{"compound": "NiCo2Fe2", "space_group": "I4mm, tetragonal", "system": "(100) face, 3.7 Å film", "method": "DFT (PBEsol)", "density of states within about 0.2 eV of the Fermi level [states/eV per atom]": 1.179, "spin polarisation near the Fermi level [%]": -71.89, "largest spin moment on one atom [μB]": 2.802}